{"compound": "α-cristobalite SiO₂(101) with 4.9 single Si-OH groups per nm²", "system": "reaction O-H* + SiMe3Cl + MeNH2 → O-SiMe3* + MeNH2·HCl (first ligand exchange), 1.63 nm² surface cell", "method": "RPBE//r2SCAN+rVV10", "remark": "not checked against measurements", "co-adsorption energy of both molecules before reaction, negative if bound [eV]": -0.17, "reaction energy ΔE, separated reactants → separated products [eV]": -0.25, "reaction energy from separated reactants to separated products, best site found [eV]": -0.25, "reaction energy ΔE, separated reactants → adsorbed products (before desorption) [eV]": -0.62, "desorption energy of the gaseous product [eV]": 0.38}